Calculated properties

formula & symmetry & system & functional & result & lab value \\
\hline
B1 strontium monotelluride & - & (110) facet, 9.5 Å thin film & GGA-PBE & mean nearest-neighbor separation 3.246 Å; slab thickness between the outermost nuclei 7.303 Å; minimum nearest-neighbour distance 3.215 Å & - \\
GaB$_2$As$_3$ & Imm2 & - & r²SCAN & length of lattice vector a 3.563 Å; length of lattice vector b 10.75 Å; length of lattice vector c 5.129 Å & - \\
cubic tantalum(IV) carbide & - & (110) facet, 4.7 Å thin film & GGA-PBEsol & surface formation energy 3.8 J m-2 & TaC (phase not stated): mean surface energy 1.29 J/m² (1373 K) \\
Al$_2$NP & P3m1 & (11-20) facet, 3.5 Å thin film & LDA & surface formation energy 0.6 J m-2 & - \\
Hf$_3$Zr$_2$TiN$_6$ & C2/m & (100) facet, 14.2 Å thin film & r²SCAN & DOS within ~0.2 eV of E$_F$ 0.440 states/eV per atom & - \\
Ge3N4 & I-43d & neutral F interstitial, 28-atom cell & GGA-PBE & calculated widest band gap in the vicinity of the Fermi level 1.280 eV; calculated E$_{LUMO}$ − E$_{HOMO}$ 0.000 eV & - \\
Hf$_2$TiCN$_2$ & P3m1 & (11-20) facet, 7.9 Å thin film & GGA-PBEsol & surface formation energy 3.3 J m-2 & - \\
HfTiPtSe$_6$ & P3m1 & V$_\text{Ti}^{×}$, calculated in a cell of 36 atoms & optB88-vdW & DOS within ~0.4 eV of E$_F$ 0.293 states/eV per atom & - \\